DFT results

We ran r²SCAN+rVV10 on Cu2Al2TeS3 in C2 and found that its density is 4.18 g/cm³, its energy above competing phases is 45 meV/atom and its cohesive energy is 4.21 eV/atom. When InB3O6 in Ibam is calculated with the study of doping limits (r²SCAN, against HSE06's band edges), the n-type doping limit below the conduction-band bottom is -0.04 eV. When SrGa2O(BO3)2 in Cm is calculated with r²SCAN, the formation energy is -2.51 eV per atom. When the (110) Fe4Si surface in I4/m is calculated with r²SCAN, the surface energy is 2.28 J/m². When α-GaGeTe is calculated with HSE06+D3, the computed band gap is 0.68 eV. When the (331) Ta2ReTc surface in Fm-3m is calculated with r²SCAN, the work function is 4.30 eV. We ran r²SCAN on the (10-1) surface of CuPt2S4 in P2/m and found that its surface energy is 0.79 J/m². When RuN2 in Pnnm is calculated with PBEsol, the formation energy is 0.17 eV per atom. We ran r²SCAN on V6IrGa in Pm-3 and found that its density is 8.79 g/cm³, its energy above competing phases is 12 meV/atom, its cohesive energy is 5.14 eV/atom and its states at Fermi level is 0.93 per eV per atom. When the (141) Ta3B4 surface in Immm is calculated with r²SCAN, the surface energy is 3.07 J/m². When the (10-12) BaAgP surface in P63/mmc is calculated with r²SCAN, the ionization potential is 3.04 eV. We ran r²SCAN on Cu6ZnSi in P-6m2 and found that its volume is 11.7 Å³ per atom.